Computed values

Within r2SCAN+rVV10, H2 adsorbed on a full inhibitor layer of octylphosphonic acid (bound by OctPO3H2 + OH* → PC8H18O3* + H2O; 4.1 per nm²) on amorphous SiO$_2$ surface with an OH density of 4.1 nm⁻² (supercell area of 1.45 nm²) (remark: one patch of a glass that a learned potential made; the reference surface relaxed to a lower form; the slab has a lower form) is found to have a shortest distance from the molecule's H to the surface's O of 2.54 Å and a net Bader charge of the adsorbed molecule of 0.00 e.